DFT results

At the hybrid DFT (HSE06) level, IrMg2Na3O6 (No. 12) shows a theoretical energy gap of 1.57 eV.
At the hybrid DFT (HSE06) level, FrH2AsO4 (Fdd2) shows a theoretical energy gap of 5.79 eV.